Computed values

When CsTiO6I (space group P312) (-3% biaxial strain in the (0001) plane, other dimensions held) is calculated with PBEsol (remark: without LO-TO splitting), the top zone-centre optical mode is 696 cm⁻¹.
When ordered Zn0.5Cd0.5Se0.25Te0.75 (space group Amm2, #38) is calculated with PET-MAD-S 1.6 (machine-learned potential), the bulk modulus B_0 is 44 GPa.
When the V-Ir-Rh compound V2IrRh5 (space group I4/mmm, #139) is calculated with r2SCAN, the heat of formation is -0.4 eV atom⁻¹.
When Zn3SSe2 (space group P3m1, #156) is calculated with SOGGA, the volume is 21 Å³/atom.
We ran PBEsol on AgGeP (space group R3m) (on the lattice of NaGeP) and found that its density of states within about 0.2 eV of the Fermi energy is 0.297 states/eV per atom and its mean Fermi velocity ⟨v_F⟩ is 5.403 10⁵ m/s.
When ordered Ta0.25Nb0.75 (space group P4/nmm, #129) is calculated with LDA+SOC, the density of states within about 0.2 eV of the Fermi energy is 1.515 states/eV per atom.
We ran TASK on BeAg2SiS4 (space group I-4, #82) and found that its calculated direct band gap is 3.684 eV.
When the Ca-Mg-Zn compound Ca3Mg3Zn2 (space group P-62m, #189) is calculated with r2SCAN, the lattice parameter along the a axis is 7.734 Å, the unit-cell parameter c is 4.163 Å, the ρ is 2.494 g/cm^3 and the mean NN distance is 3.056 Å.
When BaSr2O3 (barium strontium oxide) (space group Cmcm, #63) is calculated with r2SCAN, the ε_∞ (isotropic average) is 3.850 and the long-wavelength refractive index n_∞ averaged over polarisation directions is 1.962.
When ScGaAl2N4 (space group Cmmm) (at 12 GPa) is calculated with PBEsol, the volume is 9 Å³/atom.
When Ag3SbTe4 (space group C2/m, #12) is calculated with MS0, the density of states within about 0.4 eV of the Fermi energy is 0.393 states/eV per atom.
We ran PBEsol on LaSc2Ga2 (space group I4/mmm) and found that its bulk modulus B_0 is 68 GPa.
We ran HSE06+BSE on YO2 (space group Immm) (on the lattice of LaO2) and found that its ground-state direct-exciton binding energy is 1.619 eV, its E_X (lowest bright state) is 3.168 eV and its refractive index at 589 nm including excitonic effects is 2.017.
We ran r2SCAN on BaZn2Ge2 (barium zinc germanide) (space group I4/mmm, #139) and found that its density of states within about 0.2 eV of the Fermi energy is 0.177 states/eV per atom, its Drude ħω_p (rms average over x, y and z) is 3.302 eV, its intraband plasma frequency ω_p (E ∥ ab) is 3.562 eV, its c-axis Drude plasma frequency is 2.708 eV, its directionally averaged resistivity–mean free path product is 37.62 10⁻¹⁶ Ω m² and its in-plane ρλ product is 34.03 10⁻¹⁶ Ω m².
When MnZn3Te4 (manganese zinc telluride) (space group P-42m, #111) (biaxially strained by -1.6% in the (110) plane) is calculated with r2SCAN+rVV10, the magnetization M is 0.0 μB/atom.
When the Sc-Au-Cu-Ag compound Sc2Au2CuAg (space group I4/mmm, #139) is calculated with PET-MAD-S 1.6 (machine-learned potential), the S-wave velocity of the polycrystalline material is 2.011 km s⁻¹ and the Θ_D (elastic) is 257.7 K.
We ran r2SCAN on Li2BaTiO4 (space group I-42m) and found that its lowest optical-branch frequency at the BZ center (negative for an imaginary mode) is 140.5 cm⁻¹, its ε_∞ (isotropic average) is 3.489, its long-wavelength refractive index n_∞ averaged over polarisation directions is 1.868 and its birefringence Δn (n_e − n_o) is 0.033.
When SnSi3 (space group Cmcm) is calculated with HSE06, the density of states within about 0.2 eV of the Fermi energy is 0.119 states/eV per atom.
We ran PBEsol on CaWO4 (calcium tungsten oxide) (space group P2/c, #13) and found that its calculated E_gap is 3.4 eV.
When Ru2Ni2GeSi (space group P4mm) (on the lattice of Pt2Ni2GeSi) is calculated with rev-vdW-DF2, the magnetization M is 0.3 μB/atom.
We ran r2SCAN on Ba2CuAgCd2S5 (space group Cm, #8) (biaxially strained by +0.75% in the (001) plane) (remark: without LO-TO splitting) and found that its top zone-centre optical mode is 303 cm⁻¹.
We ran r2SCAN+D3(BJ)-ATM on CsK4CuO2Se (space group P4/mmm) (+0.75% uniaxial strain along [001]) and found that its elastic strain energy is 0.279 meV per atom and its axial stress under uniaxial loading (tensile positive) is 0.413 GPa.
We ran r2SCAN+SOC on ordered PbS0.2Se0.6Te0.2 (space group R3m, #160) (remark: doubtful: the gap is so narrow that the bands may be crossed or inverted) and found that its calculated direct band gap is 0.151 eV.
When ordered Mg0.25Cd0.25Hg0.25Zn0.25S (space group Pm, #6) is calculated with HSE06, the heat of formation is -0.9 eV atom⁻¹.